Calculated properties

* AuHgPb8 [C222], +3% biaxial strain in the (010) plane, other dimensions held: PBE average distance from each atom to its closest neighbor 3.052 angstrom, minimum distance from Hg to its nearest neighbors 3.190 angstrom, d_max from Hg to its first coordination shell 3.256 angstrom